Task: estimate the DFT (r2SCAN) result for an In atom (with a share of the trapped electrons; neighbours O at 2.12, 2.13, 2.14 and 2.18 Å; nearest metal In at 3.08 Å; 1.67 Å from the defect) at an O vacancy (charge 0; the missing O was bonded to 2 In and 1 Ga; nearest metals In at 1.7 Å, In at 1.8 Å, Ga at 2.4 Å, Ga at 3.5 Å and In at 3.7 Å) in amorphous InGaZnO4 generated with a cooling rate of 270 K/ps (remark: a learned potential made the glass; includes a lasting rearrangement of the glass).
Answer: gain of s electrons in the atom's sphere (relative to the same atom without the defect) 0.07